Calculated properties

r2SCAN on r2SCAN+rVV10 geometries predicts that a surface Mo atom (bonded to H and 10 Mo, and to C of the adsorbate; level with the adsorbate-free surface's top heavy atom) beside intact adsorbed CH2 on clean (110) surface of molybdenum (coverage = 0.89/nm2) has a Bader charge of Mo (ground state) of 0.20 e and a Bader charge of Mo (with the core hole, counting its charge) of -0.24 e.